DFT results

In₂Au₄SbBi (F222, no. 22)
functional: hybrid DFT (HSE06)
remark: doubtful: it includes the strain energy of another functional's geometry
energy per atom referenced to the Fmmm atomic arrangement: 6.334 meV/atom

potassium barium phosphide (KBaP) (F4̄3m, no. 216)
functional: hybrid DFT (HSE06)
calculated E_g: 1.77 eV

C₃ClN (P2₁/m, no. 11), at 4.5 GPa
functional: DFT (LDA)
calculated E_g: 3.06 eV

intermetallic MgNi₆Ga (P4/mmm, no. 123)
functional: DFT (r2SCAN)
formation energy per atom: -0.16 eV atom⁻¹

Mg6TiO8 (Fm-3m)
functional: DFT (r2SCAN)
lowest Γ-point phonon frequency excluding acoustic modes (imaginary reported as negative): 195.8 cm-1

ordered LaNiSn₀.₅Si₀.₅As (P4mm, no. 99)
functional: hybrid DFT (HSE06)
lowest Γ-point phonon frequency excluding acoustic modes (imaginary reported as negative): 38.19 cm-1

hafnium platinum germanide (Hf₂PtGe) (P2₁/m, no. 11), +1.5% biaxial strain in the (001) plane
functional: hybrid DFT (HSE06)
cell volume per atom: 19.2 Å^3/atom

B₅N₂P₂Sb (R3m, no. 160)
functional: DFT (r2SCAN)
cell volume per atom: 10.5 Å^3/atom

KInP₂S₇ (C2, no. 5), at 2 GPa
functional: DFT (r2SCAN)
remark: doubtful
orientationally averaged effective hole mass (harmonic average): 1.261 m_0

LiSb₃O₄Br₂ (Amm2, no. 38)
functional: DFT-PBEsol
cell volume per atom: 17.1 Å^3/atom

rubidium potassium selenide (RbKSe₅) (Cm, no. 8)
functional: vdW-DF-C09
cell volume per atom: 29.1 Å^3/atom

ordered PtSe₀.₁₂₅S₀.₈₇₅ (P1, no. 1), -0.8% uniaxial strain along [010]
functional: hybrid DFT (HSE06)
cell volume per atom: 17.3 Å^3/atom